Computed values

* CoTi<sub>2</sub>S<sub>4</sub>(2 0 1) (C2/m): DFT-r2SCAN WF 5.01 eV
* Na<sub>2</sub>ZnO<sub>2</sub> (P2<sub>1</sub>/c): DFT-HSE06 calculated smallest direct band-gap energy E<sub>g</sub>,dir 3.12 eV
* Ca<sub>2</sub>ZnO<sub>3</sub> (Cmc2<sub>1</sub>): DFT-HSE06 calculated band-gap energy 4.08 eV
* MgInAlTe4 (I-4): DD-r²SCANH with spin-orbit coupling calculated band-gap energy 2.28 eV
* orthorhombic MgSiN<sub>2</sub> (Pna2<sub>1</sub>): diffusion Monte Carlo on cohesion (with LDA's fixed nodes, against r²SCAN) DMC correction to the cohesive energy -0.01 eV atom⁻¹
* TbCoSn<sub>2</sub> (P2<sub>1</sub>/m): DFT-r2SCAN (remark: 4f moments left out) maximum local magnetic moment 1.12 Bohr magnetons, magnetisation μ<sub>0M</sub> 0.00 T, Fermi-level spin polarization magnitude 0.00 %, energetic preference for ferromagnetism over the lowest-lying alternative ordering -60 meV per magnetic atom
* Cl (Cmce): rev-vdW-DF2 net spin moment 0.00 μB/atom
* Li<sub>3</sub>ScCl<sub>6</sub> (C2): DFT-HSE06 calculated band-gap energy 5.54 eV
* CaPt<sub>6</sub>Ga<sub>4</sub> (P-6m2): DFT-r2SCAN elastic shear modulus 52 GPa, elastic modulus 141 GPa
* half-Heusler TiNiSb: DFT-r2SCAN calculated band-gap energy 0.00 eV
* HfTiZnN (Cmcm): DFT-r2SCAN volume 13.7 Å³/atom
* spinel MnRh<sub>2</sub>O<sub>4</sub>: a test of r²SCAN's magnetic order (no splitting calculated) (remark: not an altermagnet) average altermagnetic spin splitting (HSE06) 0.000 eV
* K3V3O8 (P-3m1), start: r²SCAN: spin-polarised G₀W₀@r²SCAN (with PBEsol+U's spin-orbit coupling added) G0W0 quasiparticle band gap including spin-orbit coupling (r2SCAN starting point) 1.79 eV, conduction band edge spin splitting (r2SCAN+G0W0 with SOC) 0.00 eV, energy of the lowest unoccupied d level above the conduction band minimum (G0W0 on r2SCAN, with SOC) 0.00 eV
* Nb<sub>5</sub>S<sub>4</sub> (I4/m): DFT-r2SCAN density 6.33 g/cm^3, ΔE vs. competing phases 12 meV per atom, atomization energy per atom 5.91 eV atom⁻¹, total density of states (TDOS) at E<sub>F</sub> 0.53 per eV per atom
* Ag2NiF4 (P21/c): DFT-r2SCAN E<sub>form</sub> -1.63 eV atom⁻¹
* perovskite KMgF<sub>3</sub> (Pm-3m): G₀W₀@r²SCAN quasi-particle gap from single-shot GW 12.42 eV, calculated band gap minus the separation between the valence band top and the outermost core band (G0W0) 2.51 eV, depth of the highest-lying core band below the valence-band maximum from one-shot GW 9.91 eV, calculated G0W0 band gap minus upper valence band width 8.27 eV, interband gap just above the uppermost core band 5.76 eV, G0W0 upper valence band width 4.15 eV